- ordered Sc₀.₆In₀.₄N (100) surface in No. 12, 4.6 Å thin film: PBEsol work function 5.18 eV
- MnSO₄ in No. 63, neutral V(Mn), 36-atom supercell, elemental reference states: PBE formation energy 2.62 eV
- La₈O₄Se₇S in No. 1: MACE-MPA-0 (machine-learned potential) bulk modulus 65 GPa
- CoO, (001) film, about 12 Å thick, with Mg for the outermost Co: PBEsol work function 2.92 eV
- FeB-type TiB (001) surface, 11.3 Å thin film: PBE (remark: doubtful: it includes the strain energy of another functional's geometry) surface energy 3.11 J/m2
- NbTiSiGe in No. 59: PET-OMat-S (machine-learned potential) bulk modulus 140 GPa
- SnRh₂ (100) surface in No. 62, 8.3 Å thin film: PBEsol work function 4.50 eV
- MoTiS₄ in No. 187, neutral V(S) (next to 3 Mo), 24-atom supercell, elemental reference states: PET-OMAD-S (machine-learned potential) (remark: doubtful: it includes the strain energy of another functional's geometry) formation energy 3.28 eV
- ordered Al₀.₅In₀.₅N in No. 115: PBEsol+D3 shear modulus (Hill average) 70.45 GPa, Young's modulus (Hill average) 184.4 GPa, highest zone-centre vibration of the computed cell 658.9 cm⁻¹, energy of mixing from InN and AlN in the F-43m structure 54.04 meV/atom, Poisson's ratio (Hill average) 0.309, longitudinal speed of sound in a polycrystal 6.791 km/s
- Li₃PS₂Se₂ in No. 5, neutral V(Li) (site 1 of 2), 32-atom supercell, elemental reference states: PBEsol formation energy 2.99 eV
- Pb₂MgSSe₂ in No. 164: r2SCAN lattice constant a 4.139 Å, lattice constant c 10.31 Å
- ZrHfSrBaO₆ in No. 15: HSE06 (remark: doubtful: it includes the strain energy of another functional's geometry) energy of mixing from BaSrHf2O6 and BaSrZr2O6 in the Cmcm structure 0.174 meV/atom
- Al₃AgLi₂O₆ in No. 12, neutral Li(Al) (site 1 of 2), 36-atom host supercell: revPBE (remark: doubtful) net spin moment of the cell 2 μB
- Janus SnSSe in P3m1: HSE06@PBE calculated smallest direct gap 2.002 eV
- Ag₂CO₃ in No. 194: r2SCAN formation energy -0.77 eV/atom [experimental value: Ag2CO3 (P21/m): formation enthalpy = -119.5 kcal/mol (298 K)]
- ordered W₀.₅Mo₀.₅O₃ in No. 6, two-dimensional structure, 2L: PBE0@PBE calculated band gap 2.91 eV
- RuOs₃P₈ in No. 12: PBEsol (remark: doubtful) static dielectric constant 30.3
- La₂OS₂ (010) surface in No. 62, 8.1 Å thin film: PBE+D3(BJ) ionization potential 4.15 eV
- ZrHfSr₂O₆ in No. 14: MACE-MPA-0 (machine-learned potential) lowest optical phonon at the zone centre (negative if imaginary) 88.81 cm⁻¹
- MnP-type PdSi (010) surface, 3.5 Å thin film: PBE surface energy 1.26 J/m2
- SnMg₂GeO₆ in No. 146, neutral Snᵢ, 40-atom host supercell: PBEsol largest shift of a host atom 0.739 Å
- ZnMn (110) surface in No. 221, 4.2 Å thin film: LDA magnetic moment 1.57 μB/atom
- ordered Sc₀.₆Al₀.₄N (100) surface in No. 12, 8.8 Å thin film: PBE ionization potential 3.69 eV
- WS₂, two-dimensional structure: PBE lattice constant a 3.186 Å, height between the outermost atoms 3.146 Å